Calculated properties

RPBE on r2SCAN+rVV10 geometries run on short-circuited CoSi2(001)/ZrO2(001)/CoSi2(001) capacitor with a ferroelectric Pca2_1 film and Si-terminated electrodes, idealized single-domain stack with sharp interfaces, film of 8 cation planes, its in-plane lattice imposed on CoSi2 (CaF2 prototype), polarization taken as the change from cubic fluorite (remark: the same calculation in HSE06 missed its lab check) finished: electron SBH at the interface on the tail side of the polarization vector = 1.22 eV, E_C − E_F at the interface that the polarisation points towards = 1.20 eV, E_F − E_V at the interface that the polarisation points away from = 2.70 eV, hole Schottky barrier height with polarization pointing toward the interface = 2.71 eV
harmonic transition-state theory on r2SCAN+rVV10//rev-vdW-DF2 run on reaction of Al(CH3CH(CH2)CH3)2* with CuI* to form Al(CH3CH(CH2)CH3)2I* and Cu* on aluminum-terminated θ-CuAl2(001) (remark: the same calculation in rev-vdW-DF2 missed its lab check on barriers; the barrier may be too low, as DFT didn't follow the whole path) finished: base-10 logarithm of the per-site forward rate constant in s⁻¹ at 200 °C and unit coverages = 2.3, base-10 logarithm of the per-site forward rate constant in s⁻¹ at 300 °C and unit coverages = 3.8, base-10 logarithm of the per-site forward rate constant in s⁻¹ at 400 °C and unit coverages = 4.9